| Compound | Space group | Functional | Result |
|---|---|---|---|
| monoclinic Fe4 O9 P2 | P2₁/c | r2SCAN+U | density 4.22 g/cm³ |
| orthorhombic La1 Sb5 Y4 | Immm | r2SCAN+rVV10 | nearest neighbours (Y–Sb) 3.09 Å; nearest neighbours (La–Sb) 3.13 Å |